Task: estimate the DFT-r2SCAN result for HfRhCu₂ (I4/mmm) (remark: metallic, and in good metals electrons carry most of the heat).
Answer: bulk over shear modulus 2.96, longitudinal sound speed 4.68 km/s, transverse sound speed 2.26 km/s, mean sound speed 2.54 km/s, Debye temperature 312 K and minimum lattice thermal conductivity 0.87 W/(m K)

Task: estimate the r²SCAN+rVV10 result for Rb₂TaSeCl₅ (I4mm).
Answer: nearest neighbours (Ta–Se) 2.33 Å, nearest neighbours (Ta–Cl) 2.40 Å and nearest neighbours (Rb–Se) 3.51 Å

Q: What does DFT-r2SCAN give for Ti₅VSb₂ (P4̄m2)?
A: The volume is 17 Å³ per atom.

Q: What does DFT-r2SCAN give for AuBe₁₂ (I4/mmm)?
A: The electrons outside the atoms per formula unit is 12.74.